First-principles data

Task: estimate the r2SCAN meta-GGA result for Oᵢ-N_C in 4H-SiC (4H polytype, charge +1, Cs symmetry, atom: the defect's O, with 1 C and 1 Si as neighbours).
Answer: bond angle C-O-Si 132 degrees